rev-vdW-DF2 predicts that the band of the Si-O stretch of OH bonded to Si (mixed with the bend of OH bonded to Si; motion of the slab's own bonds; the 2nd highest in wavenumber of 3 such; one mode per cell) at the reacting site after the step O-HfBr3* + H → O-HfBr2* + HBr (earlier: HfBr4 binds at O-H and loses Br as HBr) on α-cristobalite SiO2(101) surface with 4.9 single silanol groups per nm² (A_cell = 1.6 nm²) (remark: the product may have lower forms) has a d_avg of the bonds involved in the stretching mode of 1.645 Å.